{"compound": "OH-modified Si(111) with one Si–OH bond at every surface Si atom", "system": "gain peak (mostly the O-H stretch of OH bonded to Hf and Si; the higher in wavenumber of 2 such) in the infrared difference spectrum (after less before, reacting groups only, field normal to the surface, 20 cm-1 line width) of the step O-H* + HfCl4 → O-HfCl3* + HCl, 1.2 nm² per periodic cell", "method": "r2SCAN+rVV10", "remark": "an idealized termination; the product may have lower forms", "harmonic wavenumber [cm-1]": 3691}
{"compound": "OH/H-terminated AlN(101̄0) (one OH on each surface Al, one H on each surface N)", "system": "band of the O-H stretch of hydrogen-bonded OH bonded to Al and Hf (one mode per cell) at the reacting site after the step O-H* + HfCl4 → O-HfCl3* + HCl, 0.9 nm² per periodic cell", "method": "r2SCAN+rVV10", "remark": "the product may have lower forms", "harmonic wavenumber [cm-1]": 3468, "harmonic wavenumber with D in place of H [cm-1]": 2526}
{"compound": "OH-terminated α-Al₂O₃(0001) with 15.3 bridging OH nm⁻²", "system": "band of the rock of CH3 bonded to Si (mixed with the bend of OH bonded to two Al; the highest in wavenumber of 3 such; 3 modes per cell) at the reacting site before the step O-SiMe3* + TiCl4 → O-TiCl3* + SiMe3Cl (earlier: SiMe3(NMe2) binds at O-H and loses NMe2 as HNMe2), 1.4 nm² per periodic cell", "method": "rev-vdW-DF2", "remark": "such values missed their lab check in r2SCAN+rVV10", "harmonic wavenumber (intensity-weighted mean) [cm-1]": 819}
{"compound": "α-cristobalite SiO₂(101) with a single-silanol density of 4.9 nm⁻²", "system": "band of the Si-O stretch of OH bonded to Hf and Si (mixed with the torsion of OH bonded to Si; 2 modes per cell) at the reacting site before the step Hf-O-H* + ZrCl4 → Hf-O-ZrCl3* + HCl (earlier: HfCl4 binds at O-H and loses Cl as HCl, then H2O replaces the grafted group's Cl with OH, releasing HCl (three times)), 1.6 nm² per periodic cell", "method": "rev-vdW-DF2", "remark": "such values missed their lab check in r2SCAN+rVV10", "harmonic wavenumber (intensity-weighted mean) [cm-1]": 821}